According to LAK, Cs2MgZnAg2Se4 in C222 (remark: doubtful: it includes the strain energy of another functional's geometry) has an energy of mixing from CsMgAgSe2 and CsZnAgSe2 in the Cmme structure of -1.328 meV/atom.